Sc5Al3 (space group P4/mmm), (1 1 0) facet, thickness t = 6.6 Å / GGA-PBEsol / work function 3.50 eV
CeRuAsO (space group P4/nmm), (101) surface, 3.6 Å film / PBEsol+SOC / work function 4.10 eV
tetragonal chromium monoboride, (1 0 0) facet, thickness t = 4.3 Å / GGA-PBEsol / work function 4.60 eV [measured: CrB (Cmcm): work function = 3.03 eV (298 K)]
TiRu6Al5 (space group Cmmm), (010) surface, 19.0 Å film / HISS / work function 4.78 eV
Co3CuAl2 (space group P4mm), (110) surface, 5.9 Å film / GGA-PBEsol / work function 4.77 eV
Sc5MnCu4 (space group P4/mmm), (101) surface, 12.5 Å film / r²SCAN (remark: doubtful) / work function 3.60 eV
Mo3Co3Al2 (space group R32), (10-10) facet, thickness t = 8.0 Å / optB88-vdW / work function 4.38 eV
Ag2Zn3Ga2 (space group C2/m), (100) surface, 8.6 Å film / r2SCAN+SOC / work function 4.33 eV
MgZn2P2, slab cut parallel to the (11-20) plane, approximately 8 Å thick, indexed in the ordered unit cell, with Cu on the outermost Zn sites / HSE (remark: doubtful: this k-mesh is coarse for a metal) / work function 5.11 eV
Pb2CdO2I2, F incorporated on the O sublattice in a sheet, 1 out of 10 / MS-PBEl / work function 2.80 eV
CaHgSn (space group P63mc), (10-10) facet, thickness t = 12.5 Å / GGA-PBEsol (remark: doubtful) / work function 4.21 eV
AlB2-type HfB2 (space group P6/mmm), (10-11) surface, 14.9 Å film / HSE03 / work function 4.30 eV [measured: HfB2 (P6/mmm): work function = 3.6 eV (298 K)]
LaNiGe2 (space group Pnma), (0 0 1) facet, thickness t = 10.5 Å / HSE / work function 3.81 eV
Y6C2N (space group C2/m), (010) surface, 5.3 Å film / r²SCAN / work function 2.95 eV
HfTaN2 (space group P-3m1), (10-10) facet, thickness t = 10.3 Å / r2SCAN+SOC / work function 2.87 eV
Ba2SrAg (space group Pnma), (1 0 0) facet, thickness t = 12.7 Å / HSE / work function 2.43 eV
Pt2NiCu3 (space group I41/amd), (001) surface, 16.5 Å film / r²SCAN / work function 5.26 eV
Sc3Zr2Co2, slab cut parallel to the (001) plane, approximately 15 Å thick, indexed in the ordered unit cell, with Y on the outermost Sc sites / LDA+SOC / work function 2.80 eV
CaMgBi, (100) film, about 9 Å thick (on the ordered crystal's own axes) / HSE (remark: doubtful: this k-mesh is coarse for a metal) / work function 3.66 eV
PdGaAl (space group I4mm), (1 0 0) facet, thickness t = 6.7 Å / HISS / work function 4.74 eV
niobium disulphide, two-dimensional (2D) nanosheet / LDA / work function 5.54 eV
TiV2C2 (space group R-3m), (11-20) facet, thickness t = 10.3 Å / v2-sregTM / work function 3.63 eV
La2PdAgGe2 (space group P-6m2), (11-20) facet, thickness t = 8.8 Å / HISS / work function 4.03 eV
MgAg5Ga6 (space group C2/m), (0 1 0) facet, thickness t = 4.4 Å / r²SCAN / work function 4.62 eV